r²SCAN run on BaHfN2(1 0 0) slab (P4/nmm, no. 129), terminated by BaHfN2 over BaHfN2, from the bulk band edges finished: electron affinity χ = 1.25 eV
HSE06 run on lanthanum(III) molybdate(0 0 1) slab (P-421m, no. 113), terminated by O over Mo, from the bulk band edges finished: electron affinity χ = 4.51 eV